DFT results

monoclinic hafnium(IV) oxide (P2_1/c, #14), S_O-Sr_Hf pair, charge -2, on the O site with 3 Hf at 2.04 to 2.14 Å, atom: Sr with 6 O at 2.28 to 2.51 Å and 1 S at 2.77 Å, part of the defect | r2SCAN ΔSCF (remark: such values missed their lab check, which had only other elements) | core-level Sr 3d binding-energy shift (relative to Sr on Hf's site at charge -2) 0.18 eV | initial-state part of the Sr 3d shift (relative to Sr on Hf's site at charge -2) 0.26 eV | final-state (screening) part of the Sr 3d shift (relative to Sr on Hf's site at charge -2) -0.08 eV